We ran HSE06 hybrid DFT on a regular C-C bond with added H near the interface of SiO2 on the polar faces of 4H-SiC (model 4) (1.1 Å into the 4H-SiC from interface 1, the Si face, (0001), of 4H-SiC against SiO2) (remark: one site in one model; the passivant doesn't stay bonded at the defect; not checked against measurements) and found that its passivation energy (negative if exothermic) relative to molecular H$_2$, for E$_F$ at the 4H-SiC mid-gap is 0.72 eV.